DFT results

Crystal; System; Functional; Remark; Distance from the attacked Nb to the leaving O [Å]; Distance from the attacked Nb to the molecule's N [Å]; Distance from the molecule's N to the transferred H [Å]; Distance from the leaving O to the transferred H [Å]
amorphous-phase Nb2O5; reaction Nb-O + NH3 → Nb-NH2 + H-O of one molecule with one Nb-O bond, product state for one 1.84 Å Nb–O bond chosen for a low-energy transition state, attacked Nb bonded to 5 O, leaving O bonded to 2 Nb with a bond angle of 132°; r2SCAN+rVV10; "a learned potential made the glass; other bonds change too"; 3.69; 2.26; 2.48; 0.99